First-principles data

[rev-vdW-DF2] 4-layer stack of BN in Ab Bc Ca Ac stacking, anion positions in capital letters, lowest atomic plane first (remark: not checked against measurements; this method probably binds layers somewhat too strongly): per-interface interlayer cohesive energy = 21.07 meV Å⁻²